First-principles data

| formula | space group | theory | result |
|---|---|---|---|
| In3SbSe3 | Pnma, no. 62 | HSE06 hybrid DFT | calculated minimum direct energy gap 1.58 eV; bandgap calculated with spin–orbit coupling (SOC) 1.03 eV |
| Ca4TiN4 | P-1, no. 2 | r2SCANh | calculated minimum direct energy gap 2.67 eV; crystallographic density Dx 3.12 g cm⁻³; signed distance to the hull of all other phases (positive above) -52 meV/atom |